Simulation summary

Be₂Cd₃SSe₄ (I4̄m2), -3% biaxial strain in the (001) plane by r²SCAN (remark: doubtful) => orientationally averaged effective hole mass (harmonic average) 0.338 m₀
C₂H₇N₃Se₂ (P1̄) by HSE06+D3 (remark: doubtful: two programs disagree under rVV10) => orientationally averaged effective hole mass (harmonic average) 2.795 m₀